DFT results

| crystal | symmetry | method | formation energy [eV/atom] |
|---|---|---|---|
| tetragonal C3H6ON2 | #88 | r2SCAN+rVV10 | -0.3 |
| cubic V3Zn | #223 | DFT-r2SCAN | 0.0 |
| tetragonal RbInTe2 | #140 | r2SCAN+rVV10 | -0.9 |
| cubic Laves phase YCo2 | #227 | DFT-r2SCAN | -0.1 |
| Ca2CrNbO6 | P21/c | DFT-r2SCAN | -3.1 |
| rhombohedral Sc2(CN2)3 (scandium carbodiimide) | #167 | DFT-r2SCAN | -0.9 |
| Hf4N3 | R3m | DFT-r2SCAN | -1.6 |
| SrCaTe2 | R-3m | DFT-r2SCAN | -2.0 |